DFT results

| crystal | system | method | remark | result |
|---|---|---|---|---|
| InGaZnO4 with an amorphous structure | O atom (bonded to 1 In and 2 Ga; 3.32 Å from the defect) at an O vacancy (charge +2; the missing O was bonded to 2 In and 1 Zn; nearest metals In at 1.9 Å, In at 2.3 Å, Zn at 2.4 Å, Ga at 3.4 Å and Ga at 3.5 Å) | r2SCAN | not checked against measurements; a learned potential made the glass; includes a lasting rearrangement of the glass; without the cell's charged background, about 0.2 eV higher per unit of positive charge; with the core hole its sign may differ | initial-state oxygen 1s core-electron binding energy minus its mean value in the film without defects 0.03 eV; O 1s binding energy shift without final-state effects, relative to the same atom in the absence of the defect -0.10 eV |
| In2O3 with an amorphous structure | O atom (bonded to 4 In; 3.12 Å from the defect) at an O vacancy (charge +2; the missing O was bonded to 3 In; nearest metals In at 2.4 Å, In at 2.6 Å, In at 2.8 Å, In at 3.8 Å and In at 3.9 Å) | r2SCAN | not checked against measurements; a learned potential made the glass; without the cell's charged background, about 0.2 eV higher per unit of positive charge; with the core hole its sign may differ | initial-state oxygen 1s core-electron binding energy minus its mean value in the film without defects 0.00 eV; O 1s binding energy shift without final-state effects, relative to the same atom in the absence of the defect 0.08 eV |
| a-In–Ga–Zn–O with cation ratio In:Ga:Zn = 10:1:1 | O atom (bonded to 4 In; 2.75 Å from the defect) at interstitial H (charge -1; as a hydroxyl; nearest metals Ga at 2.4 Å, In at 2.8 Å, In at 3.0 Å, In at 3.1 Å and In at 3.1 Å) | r2SCAN | not checked against measurements; a learned potential made the glass; metals trap two of the electrons, and in HSE06 such forms are almost never as stable as charge +1; includes a lasting rearrangement of the glass; without the cell's charged background, about 0.2 eV higher per unit of positive charge; with the core hole its sign may differ | initial-state oxygen 1s core-electron binding energy minus its mean value in the film without defects -0.37 eV; O 1s binding energy shift without final-state effects, relative to the same atom in the absence of the defect -0.08 eV |
| a-In–Ga–Zn–O with cation ratio In:Ga:Zn = 1:4:1 | O atom (bonded to 1 In and 3 Ga; to 1 In and 2 Ga without the defect; 3.33 Å from the defect) at an O vacancy holding one H (charge -1; as H on metal; the missing O was bonded to 1 In and 2 Ga; nearest metals Ga at 1.7 Å, In at 1.8 Å, Ga at 2.3 Å, Ga at 3.2 Å and Ga at 3.3 Å) | r2SCAN | not checked against measurements; a learned potential made the glass; metals trap two of the electrons, and in HSE06 such forms are almost never as stable as charge +1; without the cell's charged background, about 0.2 eV higher per unit of positive charge; with the core hole its sign may differ | initial-state oxygen 1s core-electron binding energy minus its mean value in the film without defects 0.22 eV; O 1s binding energy shift without final-state effects, relative to the same atom in the absence of the defect 0.08 eV |
| amorphous In-Ga mixed oxide with a molar In-to-Ga ratio of 1:5 | O atom (bonded to 3 Ga; 2.80 Å from the defect) at interstitial H (charge -1; as H on metal; nearest metals Ga at 1.5 Å, Ga at 2.8 Å, Ga at 3.1 Å, Ga at 3.3 Å and In at 3.4 Å) | r2SCAN | not checked against measurements; a learned potential made the glass; usually not the lowest form at this charge; without the cell's charged background, about 0.2 eV higher per unit of positive charge; with the core hole its sign may differ | initial-state oxygen 1s core-electron binding energy minus its mean value in the film without defects -0.34 eV; O 1s binding energy shift without final-state effects, relative to the same atom in the absence of the defect -0.13 eV |
| amorphous In-Ga mixed oxide with a molar In-to-Ga ratio of 3:1 | O atom (bonded to 3 In and 1 Ga; 2.87 Å from the defect) at interstitial H (charge -1; as a hydroxyl; nearest metals In at 2.7 Å, In at 2.7 Å, In at 2.7 Å, Ga at 2.8 Å and In at 3.2 Å) | r2SCAN | not checked against measurements; a learned potential made the glass; metals trap two of the electrons, and in HSE06 such forms are almost never as stable as charge +1; includes a lasting rearrangement of the glass; without the cell's charged background, about 0.2 eV higher per unit of positive charge; with the core hole its sign may differ | initial-state oxygen 1s core-electron binding energy minus its mean value in the film without defects 0.34 eV; O 1s binding energy shift without final-state effects, relative to the same atom in the absence of the defect 0.11 eV |
| La-incorporated HfO2/SiO2 on Si(001) | model's only O atom bonded to one Hf and one Si in the amorphous HfO2 in a stack | PBEsol on HSE06 geometries | atoms' shifts narrowly missed their lab check; one small model of the interface; includes this model's interface dipole | initial-state O 1s binding-energy shift (relative to the mean line inside the amorphous SiO2 on the channel's upper face) -0.85 eV |
| amorphous In-Ga-Zn oxide (In:Ga:Zn = 1:3:2) | O atom (bonded to 3 Ga; 2.46 Å from the defect) at interstitial H (charge +1; as a hydroxyl; nearest metals Ga at 2.4 Å, Zn at 2.5 Å, Ga at 2.9 Å, In at 3.0 Å and In at 3.0 Å) | r2SCAN | not checked against measurements; a learned potential made the glass; without the cell's charged background, about 0.2 eV higher per unit of positive charge; with the core hole its sign may differ | initial-state oxygen 1s core-electron binding energy minus its mean value in the film without defects 0.02 eV; O 1s binding energy shift without final-state effects, relative to the same atom in the absence of the defect 0.04 eV |
| a-In–Ga–Zn–O with cation ratio In:Ga:Zn = 4:1:1 | O atom (bonded to 2 In and 1 Ga; 3.20 Å from the defect) at interstitial H (charge -1; as a hydroxyl; nearest metals Ga at 2.5 Å, In at 2.6 Å, In at 2.7 Å, Ga at 2.8 Å and In at 3.1 Å) | r2SCAN | not checked against measurements; a learned potential made the glass; metals trap two of the electrons, and in HSE06 such forms are almost never as stable as charge +1; includes a lasting rearrangement of the glass; without the cell's charged background, about 0.2 eV higher per unit of positive charge; with the core hole its sign may differ | initial-state oxygen 1s core-electron binding energy minus its mean value in the film without defects -0.50 eV; O 1s binding energy shift without final-state effects, relative to the same atom in the absence of the defect -0.08 eV |
| a-In–Ga–Zn–O with cation ratio In:Ga:Zn = 1:3:6 | O atom (bonded to 1 Ga and 3 Zn; 3.88 Å from the defect) at interstitial H (charge -1; as a hydroxyl; nearest metals Zn at 2.3 Å, Zn at 2.4 Å, Ga at 2.4 Å, Zn at 2.7 Å and Zn at 2.9 Å) | r2SCAN | not checked against measurements; a learned potential made the glass; metals trap two of the electrons, and in HSE06 such forms are almost never as stable as charge +1; without the cell's charged background, about 0.2 eV higher per unit of positive charge; with the core hole its sign may differ | initial-state oxygen 1s core-electron binding energy minus its mean value in the film without defects 0.42 eV; O 1s binding energy shift without final-state effects, relative to the same atom in the absence of the defect 0.18 eV |
| a-In–Ga–Zn–O with cation ratio In:Ga:Zn = 5:1:3 | O atom (bonded to 3 In and 1 Zn; 2.81 Å from the defect) at interstitial H (charge -1; as a hydroxyl; nearest metals Ga at 2.4 Å, Ga at 2.5 Å, In at 2.6 Å, Zn at 3.0 Å and In at 3.1 Å) | r2SCAN | not checked against measurements; a learned potential made the glass; it may ionize in a larger cell; metals trap two of the electrons, and in HSE06 such forms are almost never as stable as charge +1; includes a lasting rearrangement of the glass; without the cell's charged background, about 0.2 eV higher per unit of positive charge; with the core hole its sign may differ | initial-state oxygen 1s core-electron binding energy minus its mean value in the film without defects -0.24 eV; O 1s binding energy shift without final-state effects, relative to the same atom in the absence of the defect -0.16 eV |
| amorphous In-Ga mixed oxide with a molar In-to-Ga ratio of 1:1 | O atom (bonded to 3 In and 1 Ga; 3.26 Å from the defect) at an O vacancy holding one H (charge -1; as H on metal; the missing O was bonded to 1 In and 2 Ga; nearest metals Ga at 1.9 Å, Ga at 2.1 Å, In at 2.2 Å, In at 3.5 Å and Ga at 3.7 Å) | r2SCAN | not checked against measurements; a learned potential made the glass; metals trap two of the electrons, and in HSE06 such forms are almost never as stable as charge +1; without the cell's charged background, about 0.2 eV higher per unit of positive charge; with the core hole its sign may differ | initial-state oxygen 1s core-electron binding energy minus its mean value in the film without defects 0.19 eV; O 1s binding energy shift without final-state effects, relative to the same atom in the absence of the defect 0.00 eV |
| amorphous In-Zn oxide (In:Zn = 1:1) | O atom (bonded to 2 In and 2 Zn; 3.97 Å from the defect) at an O vacancy holding one H (charge +1; as H on metal; the missing O was bonded to 3 In and 1 Zn; nearest metals In at 2.0 Å, In at 2.3 Å, In at 2.5 Å, Zn at 2.6 Å and Zn at 2.6 Å) | r2SCAN | not checked against measurements; a learned potential made the glass; without the cell's charged background, about 0.2 eV higher per unit of positive charge; with the core hole its sign may differ | initial-state oxygen 1s core-electron binding energy minus its mean value in the film without defects -0.47 eV; O 1s binding energy shift without final-state effects, relative to the same atom in the absence of the defect -0.01 eV |
| amorphous In-Zn mixed oxide with a molar In-to-Zn ratio of 1:2 | O atom (bonded to 2 In and 2 Zn; 2.78 Å from the defect) at an O vacancy holding two H (charge +2; as one H on metal and a hydroxyl; the missing O was bonded to 2 In and 2 Zn; nearest metals Zn at 1.9 Å, In at 2.0 Å, In at 2.3 Å, Zn at 3.0 Å and Zn at 3.5 Å) | r2SCAN | not checked against measurements; a learned potential made the glass; without the cell's charged background, about 0.2 eV higher per unit of positive charge; with the core hole its sign may differ | initial-state oxygen 1s core-electron binding energy minus its mean value in the film without defects 0.18 eV; O 1s binding energy shift without final-state effects, relative to the same atom in the absence of the defect 0.24 eV |
| a-In–Ga–Zn–O with cation ratio In:Ga:Zn = 2:3:1 | O atom (bonded to 2 In and 1 Ga; 3.23 Å from the defect) at interstitial H (charge -1; as a hydroxyl; nearest metals Zn at 2.4 Å, In at 2.5 Å, In at 2.5 Å, In at 2.6 Å and In at 2.9 Å) | r2SCAN | not checked against measurements; a learned potential made the glass; metals trap two of the electrons, and in HSE06 such forms are almost never as stable as charge +1; includes a lasting rearrangement of the glass; without the cell's charged background, about 0.2 eV higher per unit of positive charge; with the core hole its sign may differ | initial-state oxygen 1s core-electron binding energy minus its mean value in the film without defects -0.17 eV; O 1s binding energy shift without final-state effects, relative to the same atom in the absence of the defect 0.10 eV |
| amorphous In-Zn mixed oxide with a molar In-to-Zn ratio of 1:3 | O atom (bonded to 2 In and 2 Zn; 3.28 Å from the defect) at an O vacancy (charge 0; the missing O was bonded to 1 In and 3 Zn; nearest metals Zn at 1.8 Å, Zn at 1.8 Å, Zn at 1.8 Å, In at 2.2 Å and Zn at 3.1 Å) | r2SCAN | not checked against measurements; a learned potential made the glass; includes a lasting rearrangement of the glass; with the core hole its sign may differ | initial-state oxygen 1s core-electron binding energy minus its mean value in the film without defects -0.05 eV; O 1s binding energy shift without final-state effects, relative to the same atom in the absence of the defect 0.02 eV |